First-principles data

* ZnAg2F5(010) surface (Cmcm), 10.8 Å film: HISS work function 8.42 eV
* Al2Cu3CoHf2 (P3m1), substitutional Ni on the Cu site (NiCu) (next to 3 Al, 3 Co, 1 Cu and 4 Hf), 1 in 12: DFT-r2SCAN lattice constant a 4.126 Å, lattice constant c 7.977 Å, mean distance from the doped site to its 11 nearest neighbours 2.621 Å, change in volume per atom -0.272 %